Simulation summary

crystal, space group, case, method, remark, result
alpha-quartz SiO2, P3221, "Sn on Si's site next to interstitial O, charge +2, spin 1, about C1 symmetry, nucleus: Sn with 5 O at 1.88 to 2.39 Å, part of the defect, 3.42 Å from the atom with the most spin", HSE06 hybrid DFT, -, net spin on the atom (in its Voronoi cell) 0.000 electrons
Ti(CH3)(NH2)Cl3 on N/Ti-terminated TiN(100), -, -, r2SCAN+rVV10//rev-vdW-DF2, the same calculation in rev-vdW-DF2 missed its lab check, "formation energy (against Ti(s), CH4(g), HCl(g), NH3(g) and H2(g)) -7.76 eV"
amorphous 4:1:1 indium-gallium-zinc oxide, -, "O atom (bonded to 3 In at 2.07 to 2.13 Å), no defects, quench #2", r2SCAN meta-GGA, such values missed their lab check; a learned potential made the glass, quadrupole coupling C_Q of ¹⁷O 3.97 MHz; field-gradient asymmetry η 0.38
gas-phase dissociative ionization e⁻ + IrCp(py) → IrCp + pyridine⁺ + 2 e⁻, -, py: pyridine, PBE0-D3(BJ)//ωB97X-D3(BJ), not checked against measurements, thermochemical threshold energy at 0 K 12.56 eV
Si(111):H (1 H per top Si), -, "etch step H2O2(g) → H2O (near the surface, with no covalent bond to it) + O (on a further Si and a further H), with the surface's Si-H parted (the first reaction of H2O2 near the Si-Si back bond of (*Si)Si(OH)3; once the site has reacted with 2 H2O), A_cell = 1.15 nm²", r2SCAN+rVV10, not checked against measurements, adsorption energy before reaction (negative if bound) -0.63 eV; reaction energy (from the separated reactants to the product) -4.90 eV
NV2, "P-31m, trigonal", Co_i migration, RPBE on r2SCAN geometries, not checked against measurements, migration barrier (within the (001) plane) 1.79 eV; migration barrier (in all three dimensions) 2.09 eV; solution energy at the highest saddle (against bulk Co) 5.02 eV
Mo(CO)2* → Mo(CO)* + CO* on the Mo/N-terminated β-Mo2N(001) surface, -, -, RPBE//rev-vdW-DF2, this method puts whole depositions too far uphill; the surface itself rearranges, reaction energy (each species adsorbed separately) 0.86 eV
HfO2, "P2_1/c, monoclinic", "baddeleyite-type, a < b < c setting, β = 100°, relaxed (pure) shear on the (101)[010] slip system", RPBE, not checked against measurements, engineering shear strain at the peak stress 13.3 %
Cl on O's site in amorphous InGaZnO4 of low density (4.75 g/cm³), -, "mean over sites, Fermi level at the conduction band minimum, against ½Cl2 and ½O2", HISS, a learned potential made the glass; not checked against measurements, formation energy (charge +1) 1.99 eV
wurtzite AlN with Mg on 4.17% of the cation sites and Zr on 4.17% of the cation sites, -, "stress-free, one quasi-random Al44Mg2Zr2N48 cell, single domain", r2SCAN meta-GGA, not checked against measurements, elastic constant C11 378 GPa; elastic constant C12 138 GPa; elastic constant C13 111 GPa; elastic constant C33 341 GPa; elastic constant C44 115 GPa
Pbcn-phase Hf0.5Zr0.5O2 supercell with substitutional doping of 6.25 Nb per 100 cations and 3.12 N per 100 anions, -, "zero stress, one Hf15Zr15Nb2O62N2 special quasirandom structure (SQS)", r2SCAN+rVV10, -, effective coordination number of Nb 5.1; mean bond length of Nb 1.985 Å; effective coordination number of Hf 5.8; mean bond length of Hf 2.083 Å; effective coordination number of Zr 5.8; mean bond length of Zr 2.096 Å
the gas-phase dissociative electron attachment e⁻ + MoSCl2 → MoCl2⁻ + S, -, -, PBE0-D3(BJ)//ωB97X-D3(BJ), not checked against measurements, thermochemical threshold energy at 0 K 2.14 eV